Calculated properties

crystal, case, method, remark, result
amorphous In-Ga mixed oxide with a molar In-to-Ga ratio of 2:1, "O atom (bonded to 3 In and 1 Ga at 1.89 to 2.33 Å), defect-free quenched configuration #4", LAK on r2SCAN geometries, such values missed their lab check; a learned potential made the glass, ¹⁷O NMR quadrupolar coupling parameter C_Q 2.99 MHz
BH₂ adsorbed on Ir(111) precovered with 1.9 hfac per nm², "1.61 nm² cell, hfac: hexafluoroacetylacetonate", rev-vdW-DF2, -, shortest adsorbate-to-substrate B–Ir bond distance 2.04 Å; shortest adsorbate-to-substrate H–Ir bond distance 1.80 Å; maximum B–H bond distance in the adsorbate 1.36 Å
α-cristobalite SiO2(101) with 4.9 single silanols per nm², "reaction Mg-O-H* + InMe3 → Mg-O-InMe2* + CH4 (next cycle's ligand exchange; following O-H* + MgCp2 → O-Mg(C5H5)* + CpH and then O-Mg(C5H5)* + H2O → O-Mg(OH)* + CpH; the grafted Mg is bonded to two O and one OH of the surface), 1.63 nm² cell", r2SCAN+rVV10, the reference surface relaxed to a lower form; the starting fragment isn't quite the equation's, slab HOMO energy vs. vacuum before reaction -7.02 eV; slab ε_LUMO referenced to the vacuum level (before reaction) -1.30 eV; surface-normal dipole of the simulation cell at the TS minus that of the surface before reaction (positive outwards) 0.03 e Å
"capacitor at V = 0 (film: wurtzite Al₀.₇₅Y₀.₂₅N (0001), both electrodes: TaC (111) with C termination)", "8 cation monolayers, alloy ordered with zigzag chains of the minor cation, misfit taken up by straining the rocksalt TaC, atomically abrupt interfaces, no domain walls, numbering starts at the interface with negative polarization charge", r2SCAN+rVV10, not checked against measurements; the electrode is strained by up to 6.2%, DOS(EF) of cation plane 1 0.032 per eV per cation; DOS(EF) of cation plane 2 0.0015 per eV per cation; DOS(EF) of cation plane 3 0.00012 per eV per cation; DOS(EF) of cation plane 4 1.8e-05 per eV per cation; DOS(EF) of cation plane 5 5e-05 per eV per cation; DOS(EF) of cation plane 6 0.00026 per eV per cation